Computed values

Formula  Space group  System  Method  Result
La2Rh3Ir2B4  Fmmm  -  r2SCAN meta-GGA  absorptive part ε_2 of the interband dielectric function averaged from 800 to 2500 nm 27
HfTaMnFe  F-43m  57Fe Mössbauer spectrum  r2SCAN meta-GGA  Fe isomer shift δ (vs. α-Fe) -0.19 mm/s; iron quadrupole splitting Δ 0.00 mm/s
Mg8GaAl2  Immm  -  r2SCAN meta-GGA  average volume of magnesium atoms by Bader partitioning 8.7 Å³; average volume of gallium atoms by Bader partitioning 49.4 Å³; average volume of aluminum atoms by Bader partitioning 55.2 Å³
K3NpSn2Se6  C2/m  -  r2SCAN+rVV10  magnetic moment per atom 0.00 Bohr magnetons per atom
Sc3AuC  I4/mcm  -  r2SCAN meta-GGA  unscreened intraband plasma energy 2.43 eV; energy of the lowest plasmon mode 13.26 eV; solar absorptance of an opaque sample 55 %; daylight transmittance of a 10 nm film 28 %; width of the photon-energy range with hyperbolic dispersion 0.00 eV; absorptive part ε_2 of the interband dielectric function averaged from 800 to 2500 nm 17
Sc6P2S  P21/c  -  r2SCAN meta-GGA  Sc 3d partial density of states at the Fermi level per eV per Sc atom 1.13; P 3p partial density of states at the Fermi level per eV per P atom 0.083; S 3p partial density of states at the Fermi level per eV per S atom 0.065
ThAsSe  P4/nmm  -  r2SCAN meta-GGA  worst-axis ρ_0λ 130 ×10⁻¹⁶ Ω m²
Ti5Sb3N  P63/mcm  121Sb nuclear gamma resonance (NGR) spectrum  r2SCAN meta-GGA  Sb isomer shift relative to InSb 1.73 mm/s; eQV_zz(Sb) 7.97 mm/s; EFG tensor eigenvalue V_zz for Sb -18.2 ×10²¹ V/m²; η of the EFG at Sb 0.86
Ag2Sc2PaS6  C2/m  -  r2SCAN meta-GGA  formation energy per atom -1.53 eV per atom
Rb3NbS4  Pnma  -  r2SCAN+rVV10 shifted to the HSE06 gap  refractive index n along [100] at λ = 589 nm 2.15; index of refraction along b at a wavelength of 589 nm 2.18; refractive index along the c axis at 589 nm 2.15
Pt12Sn3Bi  P4/mmm  -  r2SCAN meta-GGA  plasma frequency 2.28 eV; rms electron group velocity at E_F 3.60 ×10⁵ m/s; electrical resistivity times electron MFP 37.1 ×10⁻¹⁶ Ω m²; smallest principal plasma frequency 1.80 eV; maximum Drude plasma frequency 2.49 eV; ρλ along the most favorable axis 31.2 ×10⁻¹⁶ Ω m²
rock-salt CuCl  -  -  r2SCAN meta-GGA  first-neighbor distance r(Cu–Cl) 2.54 angstrom